Computed values

* InLiMgO3 (Imm2): r²SCAN+rVV10 (remark: doubtful: it includes the strain energy of another functional's geometry) heat of formation -2.37 eV/atom
* CdLiPTe4 (I-4), -2.4% uniaxial strain along [110]: r2SCAN strain energy 0.993 meV atom⁻¹, uniaxial tensile stress (negative in compression) -0.385 GPa
* BrClSr (R-3m), +1% biaxial strain in the (11-20) plane, other dimensions held: PBEsol (remark: without LO-TO splitting) top zone-centre optical mode 168 1/cm
* Bi3Ge2Mg2P (C2): r2SCAN theoretical density 5.759 g/cm³, average nearest-neighbour interatomic distance 2.551 Å, lattice parameter a 13.37 Å, unit cell dimension b 6.512 Å, unit-cell parameter c 6.271 Å, lattice angle β of the conventional cell 115.9 °